DFT results

Ag2 Ge1 Mg1 O4 (No. 82) / HSE (remark: the crystal is unstable) / energy to give off O2 0.07 eV per molecule
6H-perovskite LiBa3Ir2O9 / r²SCAN / energy to give off O2 3.39 eV per molecule / mass that the first step gives off as O2 5.1 %
Ba3 Ir2 O9 (No. 167) / r²SCAN / energy to give off O2 2.14 eV per molecule / mass that the first step gives off as O2 1.2 %
ilmenite-type zinc metastannate / HSE (remark: the crystal is unstable) / energy to give off O2 4.75 eV per molecule
Ba1 Ge1 O9 Si3 (No. 188), species: O2 / r²SCAN / energy to give off O2 5.75 eV per molecule / mass that the first step gives off as O2 7.3 %
Ba2 O24 Ti11 (No. 1), species: O2 / r²SCAN / energy to give off O2 7.70 eV per molecule / mass that the first step gives off as O2 2.5 %
FeIrO4 (I41md) / r²SCAN (remark: the crystal is unstable) / energy to give off O2 -0.30 eV per molecule
Nd4 O22 Si4 V5 (No. 2) / r2SCAN+U / energy to give off O2 5.83 eV per molecule / mass that the first step gives off as O2 0.6 %
6H-perovskite Ba3ZrIr2O9 / r²SCAN / energy to give off O2 3.71 eV per molecule / mass that the first step gives off as O2 4.3 %
Cd1 Mg1 O2 (No. 166) / r²SCAN (remark: the crystal is unstable) / energy to give off O2 4.56 eV per molecule
ferrous titanate (No. 9) / r2SCAN+U (remark: the crystal is unstable) / energy to give off O2 5.86 eV per molecule
Cu1 Li1 O4 Sn1 (No. 12) / r²SCAN (remark: the crystal is unstable) / energy to give off O2 -0.90 eV per molecule
copper metaborate (No. 122) / r²SCAN / energy to give off O2 3.85 eV per molecule / mass that the first step gives off as O2 10.7 %
mercury(II) tellurite (No. 2) / r²SCAN (remark: the crystal is unstable) / energy to give off O2 1.48 eV per molecule
Ga2 Ni3 O8 Ti1 (No. 166) / r²SCAN (remark: the crystal is unstable) / energy to give off O2 4.51 eV per molecule
barium dititanate (No. 62) / r2SCAN+U (remark: the crystal is unstable) / energy to give off O2 8.20 eV per molecule
Ir1 Na1 O4 Y1 (No. 62) / r²SCAN (remark: the crystal is unstable) / energy to give off O2 2.21 eV per molecule
Ca1 Cd1 O2 (No. 166) / r²SCAN / energy to give off O2 5.09 eV per molecule / mass that the first step gives off as O2 4.3 %
O6 Sn2 Ti1 (No. 136) / HSE (remark: the crystal is unstable) / energy to give off O2 4.88 eV per molecule
O14 Pb5 Ti5 (No. 1) / r2SCAN+U (remark: the crystal is unstable) / energy to give off O2 3.41 eV per molecule
V2O3 (C2/c), species: O2 / r2SCAN+U / energy to give off O2 7.92 eV per molecule / mass that the first step gives off as O2 3.6 %